Calculated properties

Crystal	System	Method	Remark	Average static electronic dipole polarizability [Å3]
gaseous YOCl	name: chlorooxoyttrium	ωB97M-V without VV10//ωB97X-D3(BJ)	not checked against measurements	7.60
gaseous Sn(tBu)(NMe2)3	name: (tert-butyl)tris(dimethylamido)tin	ωB97M-V without VV10//ωB97X-D3(BJ)	not checked against measurements	28.4
gaseous NiBr	name: nickel monobromide	ωB97M-V without VV10//ωB97X-D3(BJ)	not checked against measurements	7.50
gaseous GaBr3(SMe2)	name: tribromo(dimethyl sulfide)gallium	ωB97M-V without VV10//ωB97X-D3(BJ)	not checked against measurements	20.8
gaseous MnOBr2	name: dibromooxomanganese	ωB97M-V without VV10//ωB97X-D3(BJ)	not checked against measurements	12.0
gaseous Al(vinyl)	name: vinylaluminium	ωB97M-V without VV10//ωB97X-D3(BJ)	not checked against measurements	10.1
gaseous SiCl2(PH3)	name: dichloro(phosphine)silicon	ωB97M-V without VV10//ωB97X-D3(BJ)	not checked against measurements	13.6
gaseous BH(NEt2)	name: (diethylamido)hydridoboron	ωB97M-V without VV10//ωB97X-D3(BJ)	not checked against measurements	11.8
gaseous WSCl2	name: dichlorosulfidotungsten	ωB97M-V without VV10//ωB97X-D3(BJ)	not checked against measurements; a ground state's spin is unsure	13.6
gaseous AuF2	name: gold difluoride	ωB97M-V without VV10//ωB97X-D3(BJ)	not checked against measurements	5.18
gaseous Nb(OH)3	name: trihydroxoniobium	ωB97M-V without VV10//ωB97X-D3(BJ)	not checked against measurements; a ground state's spin is unsure	9.70
gaseous MoCl4(PMe3)2	name: tetrachlorobis(trimethylphosphine)molybdenum	ωB97M-V without VV10//ωB97X-D3(BJ)	not checked against measurements	34.4
gaseous AlH2F	name: fluorodihydridoaluminium	ωB97M-V without VV10//ωB97X-D3(BJ)	not checked against measurements	4.11
gaseous SbOF2	name: difluorooxoantimony	ωB97M-V without VV10//ωB97X-D3(BJ)	not checked against measurements	6.15
gaseous TeMeCl	name: chloro(methyl)tellurium	ωB97M-V without VV10//ωB97X-D3(BJ)	not checked against measurements	10.2
gaseous TiBr4	name: titanium tetrabromide	ωB97M-V without VV10//ωB97X-D3(BJ)	not checked against measurements	18.6
gaseous AsH2(OtBu)	name: (tert-butoxy)arsine	ωB97M-V without VV10//ωB97X-D3(BJ)	not checked against measurements	12.9
gaseous SnCl3(NCO)	name: trichloro(isocyanato)tin	ωB97M-V without VV10//ωB97X-D3(BJ)	not checked against measurements	14.5
gaseous Sb(OMe)	name: methoxoantimony	ωB97M-V without VV10//ωB97X-D3(BJ)	not checked against measurements	9.20
gaseous HfCpMe3	name: (cyclopentadienyl)trimethylhafnium	ωB97M-V without VV10//ωB97X-D3(BJ)	not checked against measurements	19.6
gaseous BiCl	name: bismuth monochloride	ωB97M-V without VV10//ωB97X-D3(BJ)	not checked against measurements	9.13
gaseous Bi(vinyl)3	name: trivinylbismuth	ωB97M-V without VV10//ωB97X-D3(BJ)	not checked against measurements	18.1
gaseous GaMe(NHMe)	name: methyl(methylamido)gallium	ωB97M-V without VV10//ωB97X-D3(BJ)	not checked against measurements	10.8
gaseous GaMe2Ph	name: dimethyl(phenyl)gallium	ωB97M-V without VV10//ωB97X-D3(BJ)	not checked against measurements	18.5
gaseous MgBr2	name: magnesium dibromide	ωB97M-V without VV10//ωB97X-D3(BJ)	not checked against measurements	9.91
gaseous YOF	name: fluorooxoyttrium	ωB97M-V without VV10//ωB97X-D3(BJ)	not checked against measurements	5.25
gaseous InHF	name: fluorohydridoindium	ωB97M-V without VV10//ωB97X-D3(BJ)	not checked against measurements	6.34
gaseous LuMe	name: methyllutetium	ωB97M-V without VV10//ωB97X-D3(BJ)	not checked against measurements	17.5
gaseous BCl2(acac)	name: (acetylacetonato)dichloroborane	ωB97M-V without VV10//ωB97X-D3(BJ)	not checked against measurements	16.5
gaseous SF5	name: sulfur pentafluoride	ωB97M-V without VV10//ωB97X-D3(BJ)	not checked against measurements	4.64
gaseous InH2(NHMe)	name: dihydrido(methylamido)indium	ωB97M-V without VV10//ωB97X-D3(BJ)	not checked against measurements	9.21
gaseous Fe(PF3)2	name: bis(trifluorophosphine)iron	ωB97M-V without VV10//ωB97X-D3(BJ)	not checked against measurements	12.0